Computed values

## Cu2NiO3(010) slab (Pmmn), 18.7 Å film
PBEsol+SOC results
remark: not the ground state
E_surf: 1.00 J/m²

## CrRu5Si4(101) slab (P4/mmm), 8.5 Å film
PET-OMat-S (machine-learned potential) results
remark: not the ground state
E_surf: 2.55 J/m²

## Pt3Ag7(110) slab (Pmm2), 9.2 Å film
r2SCAN results
E_surf: 1.09 J/m²

## KZnP (P63/mmc), (11-20) surface, 6.1 Å film
PET-MAD-S 1.6+D3(BJ) (machine-learned potential) results
E_surf: 0.79 J/m²

## MgHfO3(10-11) slab (R-3), 13.1 Å film
PBEsol results
E_surf: 1.56 J/m²

## B-Ta2O5(110) slab (C2/c), 9.1 Å film
MS2 results
remark: doubtful: it includes the strain energy of another functional's geometry
E_surf: 1.05 J/m²

## La4Pd2Ag5(100) slab (P2/m), 7.4 Å film
PET-MAD-S 1.6 (machine-learned potential) results
E_surf: 1.13 J/m²

## Mg3Y4Bi(11-20) slab (R-3m), 13.3 Å film
r2SCAN results
E_surf: 0.90 J/m²